Simulation summary

When TiNi2Ga (space group P4/mmm) is calculated with DFT (PBEsol), the bulk resistivity at room temperature is 79 micro-ohm cm.
When CaIn3 (space group Pm-3m) is calculated with DFT (PBEsol), the bulk resistivity at room temperature is 11 micro-ohm cm.
We ran DFT (PBEsol) on Ti2TaCu6 (space group P6/mmm) and found that its bulk resistivity at room temperature is 18 micro-ohm cm.
We ran DFT (r2SCAN) on Zr2N (space group P-31m) and found that its bulk resistivity at room temperature is 124 micro-ohm cm.
When CaAg3Al2 (space group Cmmm) is calculated with DFT (PBEsol), the bulk resistivity at room temperature is 12 micro-ohm cm.
We ran DFT (r2SCAN) on NbMoPtAl5 (space group Pmm2) and found that its bulk resistivity at room temperature is 55 micro-ohm cm.
When ordered Hf1.5Zr0.5Rh (space group P4/mmm) is calculated with DFT (r2SCAN), the bulk resistivity at room temperature is 35 micro-ohm cm.
When CaCdAl4 (space group F-43m) is calculated with DFT (PBEsol) (remark: doubtful: two programs disagree under PBEsol), the bulk resistivity at room temperature is 22 micro-ohm cm.